* Al$_{3}$B$_{4}$P$_{5}$As$_{2}$ (No. 44): rMS-RPBEl (remark: doubtful: the gap is so narrow that the bands may be crossed or inverted) computed VBM–CBM gap 0.1 eV
* Ir$_{3}$AgCu$_{4}$ (No. 25): SevenNet-l3i5 (machine-learned potential) bulk elastic modulus 187 GPa
* CO (No. 216): r²SCAN+rVV10 average volume per atom 10 A^3/atom
* C$_{10}$H$_{12}$O$_{8}$ (No. 2), P = 1 GPa: HSE06+D3 longest C–X distance (X = first-shell neighbor) 1.498 Å, relative volume change -6.385 %